Calculated properties

Within harmonic transition-state theory on RPBE//rev-vdW-DF2, the reaction MoCp(CO)2(NO)* + O* → Mo(cyclo[CCHCHCHCH])(CO)2(NO)* + OH* on Mo(321) is found to have a log10 of the forward rate constant in site⁻¹ s⁻¹ at 200 °C and unit coverages of -8.0, a log10 of the forward rate constant in site⁻¹ s⁻¹ at 300 °C and unit coverages of -4.4, a log10 of the forward rate constant in site⁻¹ s⁻¹ at 400 °C and unit coverages of -1.8 and a common logarithm of the rate constant of the back reaction in s⁻¹ per site, at 300 °C and unit coverages of -2.7.
Al(CH$_3$)Cl$_2$* dissociation to Al(CH$_3$)Cl* + Cl* at the (0001) surface of ruthenium was studied in harmonic transition-state theory on RPBE//rev-vdW-DF2 (remark: a bond is so stretched that an adsorbate may be little more than its pieces; the path may not begin at the reactant's pose; no saddle, as the path falls straight to the products), where its log₁₀ of the forward rate constant k$_f$ (s⁻¹) at 200 °C equals 12.5, its log₁₀ of the forward rate constant k$_f$ (s⁻¹) at 300 °C equals 12.5 and its log₁₀ of the forward rate constant k$_f$ (s⁻¹) at 400 °C equals 12.4.